Simulation summary

crystal	symmetry	method	remark	ΔE$_{mix}$ vs. P$\bar{1}$ Al$_{2}$Si$_{4}$O$_{11}$ and P$\bar{1}$ Al$_{2}$Sn$_{4}$O$_{11}$ [meV/atom]
Al$_{2}$Sn$_{2}$Si$_{2}$O$_{11}$	P$\bar{1}$, triclinic	r2SCAN+D3(BJ)	doubtful: the cell and its end members may not have kept one structure	147.0